DFT (LDA) run on ordered W₁.₅Mo₀.₅C [P2/m, #10] finished: density of states within about 0.4 eV of the Fermi energy = 0.517 states/eV per atom